DFT results

clean ruthenium (0001) versus OH-terminated amorphous SiO$_{2}$ (4.1 OH/nm²), initial uptake of tricarbonyl(trimethylenemethane)ruthenium after the inhibitor C6H6 (100 Pa; a full layer wherever it stays), precursor gas at 10 Pa
functional: transition-state theory on r²SCAN+rVV10 (no better than guessing on published processes)
remark: this method missed its lab check on sticking probabilities; first steps on ideal surfaces, not a film's selectivity; one patch of a glass that a learned potential made; the reference surface relaxed to a lower form; the slab has a lower form; this approach missed its lab check on selectivity; uptake on Ru(0001) is rough
orders of magnitude by which uptake on Ru(0001) is faster than on SiO$_{2}$ at 150 °C: -8.0